Calculated properties

LAK on r2SCAN geometries predicts that an In atom (bonded to 6 O; 3.49 Å from the defect) at an O vacancy (charge 0; the missing O was bonded to 2 In and 1 Ga; nearest metals In at 1.5 Å, Ga at 1.7 Å, In at 2.5 Å, Zn at 3.2 Å and In at 3.5 Å) in low-density non-crystalline InGaZnO4 (mass density 5.53 g/cm³) (remark: such values missed their lab check, which had only other elements; a learned potential made the glass; the sign means little, as η is near 1) has a ¹¹⁵In quadrupole coupling C_Q (eQV_zz/h) of -112 MHz. LAK on r2SCAN geometries predicts that an In atom (bonded to 5 O at 2.05 to 2.31 Å) (the higher in coupling of 2 such) in amorphous mixed oxide of indium, gallium and zinc in the atomic proportions 3:1:1 (sample 2, generated by quenching, no defect introduced) (remark: such values missed their lab check, which had only other elements; a learned potential made the glass) has a ¹¹⁵In quadrupole coupling C_Q (eQV_zz/h) of -160 MHz. DFT (r2SCAN) gives an In atom (bonded to 5 O; 3.66 Å from the defect) at interstitial H (charge +1; as a hydroxyl; nearest metals In at 2.6 Å, Ga at 2.6 Å, In at 2.7 Å, Ga at 2.8 Å and In at 2.8 Å) in amorphous In-Ga-Zn oxide (In:Ga:Zn = 2:1:1) (remark: such values missed their lab check, which had only other elements; a learned potential made the glass) a ¹¹⁵In quadrupole coupling C_Q (eQV_zz/h) of -128 MHz and an electric field gradient asymmetry parameter of 0.88. DFT (r2SCAN) gives an In atom (bonded to 5 O; 3.45 Å from the defect) at an O vacancy (charge +2; the missing O was bonded to 2 In and 1 Ga; nearest metals In at 2.3 Å, In at 2.3 Å, Ga at 2.4 Å, Zn at 2.6 Å and Zn at 3.4 Å) in amorphous In-Ga-Zn oxide (In:Ga:Zn = 4:2:3) (remark: such values missed their lab check, which had only other elements; a learned potential made the glass) a ¹¹⁵In quadrupole coupling C_Q (eQV_zz/h) of 236 MHz and an electric field gradient asymmetry parameter of 0.37. LAK on r2SCAN geometries gives an In atom (bonded to 4 O and 1 H; to 5 O without the defect; 1.87 Å from the defect) at an O vacancy holding one H (charge +1; as H on metal; the missing O was bonded to 2 In and 2 Zn; nearest metals Zn at 1.8 Å, In at 2.2 Å, In at 2.4 Å, Zn at 2.6 Å and Zn at 3.0 Å) in amorphous In-Zn oxide (In:Zn = 1:3) (remark: such values missed their lab check, which had only other elements; a learned potential made the glass) a ¹¹⁵In quadrupole coupling C_Q (eQV_zz/h) of 286 MHz. HSE06 on r2SCAN geometries predicts that an In atom (bonded to 5 O at 2.09 to 2.20 Å) in amorphous mixed oxide of indium, gallium and zinc in the atomic proportions 5:1:6 (sample 1, generated by quenching, no defect introduced) (remark: such values missed their lab check, which had only other elements; a learned potential made the glass) has a ¹¹⁵In quadrupole coupling C_Q (eQV_zz/h) of 389 MHz. HSE06 on r2SCAN geometries gives an In atom (bonded to 5 O; to 6 O without the defect; 2.45 Å from the defect) at an O vacancy (charge 0; the missing O was bonded to 1 In and 2 Ga; nearest metals Ga at 2.0 Å, In at 2.1 Å, Ga at 2.3 Å, In at 2.4 Å and In at 3.2 Å) in In-Ga-O in the amorphous phase (In:Ga at. ratio 2:1) (remark: such values missed their lab check, which had only other elements; a learned potential made the glass) a ¹¹⁵In quadrupole coupling C_Q (eQV_zz/h) of -232 MHz. LAK on r2SCAN geometries gives an In atom (bonded to 5 O; to 6 O without the defect; 2.47 Å from the defect) at an O vacancy (charge +2; the missing O was bonded to 2 In and 2 Zn; nearest metals Zn at 2.3 Å, In at 2.5 Å, In at 2.7 Å, Zn at 3.1 Å and Zn at 3.2 Å) in In-Zn-O in the amorphous phase (In:Zn at. ratio 1:1) (remark: such values missed their lab check, which had only other elements; a learned potential made the glass) a ¹¹⁵In quadrupole coupling C_Q (eQV_zz/h) of -220 MHz.